DFT results

* Au4Ag in R-3m, (10-11) surface, 7.4 Å film: PBEsol (remark: doubtful) electronic density of states near the Fermi level (within about 0.2 eV) 0.323 states/eV per atom